According to HISS, tetragonal Ag3V (I4/mmm, No. 139) (remark: not the ground state) has a magnetic moment of 0.92 Bohr magnetons per atom.